DFT results

Crystal & System & Method & Bader charge on Cl in the ground state [e] & Bader charge of Cl with the core hole (hole charge included) [e] & Core-hole-induced increase in the adsorbate's Bader electron count (overestimates CT) \\
\hline
Ru(0001), with a quarter layer of O in hcp hollows (2×2) & Cl atom (bonded to Hf) of intact adsorbed HfCl4, coverage 0.99 per nm² & r2SCAN on r2SCAN+rVV10 geometries & -0.59 & 0.05 & 0.66 \\
hydroxylated α-Al2O3(0001), with 15.3 bridging OH per nm² & Cl atom (bonded to Zn; accepting an H bond from O; one of 2 alike) of intact adsorbed ZnCl2, coverage 0.73 per nm² & r2SCAN on r2SCAN+rVV10 geometries & -0.66 & 0.08 & 0.15 \\